DFT results

VIr4Ga3 (I4/mmm) by r²SCAN -> sizes of spin moments (with spin-orbit coupling, V) 0.24 μB, net spin moment (with spin-orbit coupling) 0.21 μB per formula unit